Simulation summary

* MgZnSSe (space group Cm), Cu substituting for Zn (next to 1 S and 3 Se), 1 in 8: DFT (LDA) (remark: doubtful: the moment doesn't fit the electron count, so bands are partly filled on this k-mesh) total spin magnetic moment of the cell 0.522 Bohr magnetons, largest on-site spin moment 0.162 Bohr magnetons
* CdZn3O4 (space group Pm), Ag substituting for Cd (site 2 of 2), 1 in 4: DFT-r2SCAN total spin magnetic moment of the cell 1 Bohr magnetons, largest on-site spin moment 0.285 Bohr magnetons